Computed values

When cubic Li$_{2}$MgIn (Fm-3m) is calculated with RPBE + Boltzmann transport (remark: the same calculation in r2SCAN missed its lab check), the phonon-limited electrical resistivity at 295 K is 10.1 μΩ-cm, the phonon-limited electrical resistivity at 373 K is 13.1 μΩ-cm and the phonon-limited electrical resistivity at 673 K is 24.3 μΩ-cm. When PdTe2 (P-3m1) is calculated with RPBE + Boltzmann transport with electron-phonon scattering (remark: the same calculation in r2SCAN missed its lab check; without dispersion, so weakly bound layers or chains may lie too far apart), the phonon-limited electrical resistivity along a at 295 K is 24.4 μΩ-cm, the electron-phonon resistivity at 295 K along [001] is 29.7 μΩ-cm, the resistivity due to phonon scattering at T = 295 K (1/σ$_{avg}$, with σ averaged over directions) is 26.0 μΩ-cm and the electron mean free path λ at 295 K, from the ρλ product and the phonon-limited resistivity is 5.69 nm. We ran RPBE + Boltzmann transport on hexagonal Re$_{2}$C (P6$_{3}$/mmc) (remark: the same calculation in r2SCAN missed its lab check) and found that its phonon-limited electrical resistivity along a at 295 K is 11.7 μΩ-cm, its electron-phonon resistivity at 295 K along [001] is 4.65 μΩ-cm and its phonon-limited electrical resistivity at 295 K, averaged over directions is 7.78 μΩ-cm. We ran r2SCAN + SOC + Boltzmann transport on hexagonal SrAg$_{5}$ (P6/mmm) (remark: the same calculation in r2SCAN missed its lab check) and found that its phonon-limited electrical resistivity along a at 295 K is 10.4 μΩ-cm, its electron-phonon resistivity at 295 K along [001] is 4.73 μΩ-cm and its phonon-limited electrical resistivity at 295 K, averaged over directions is 7.45 μΩ-cm. When B2 HfOs is calculated with PBEsol + Boltzmann transport with electron-phonon scattering (remark: the same calculation in r2SCAN missed its lab check), the phonon-limited electrical resistivity at 295 K is 3.66 μΩ-cm and the electron mean free path λ at 295 K, from the ρλ product and the phonon-limited resistivity is 60.5 nm. When tetragonal YRh$_{2}$Si$_{2}$ (I4/mmm) is calculated with r2SCAN + SOC + Boltzmann transport (remark: the same calculation in r2SCAN missed its lab check), the phonon-limited electrical resistivity along a at 295 K is 26.2 μΩ-cm, the electron-phonon resistivity at 295 K along [001] is 12.1 μΩ-cm and the phonon-limited electrical resistivity at 295 K, averaged over directions is 18.9 μΩ-cm. When cubic NbRh$_{3}$ (Pm-3m) is calculated with r2SCAN + Boltzmann transport (remark: this method missed its lab check), the phonon-limited electrical resistivity at 295 K is 8.46 μΩ-cm, the phonon-limited electrical resistivity at 373 K is 11.0 μΩ-cm and the phonon-limited electrical resistivity at 673 K is 20.4 μΩ-cm. We ran PBEsol + Boltzmann transport on LiIrIn2 (Fm-3m) (remark: the same calculation in r2SCAN missed its lab check) and found that its phonon-limited electrical resistivity at 295 K is 8.75 μΩ-cm, its phonon-limited electrical resistivity at 373 K is 11.2 μΩ-cm and its phonon-limited electrical resistivity at 673 K is 20.4 μΩ-cm.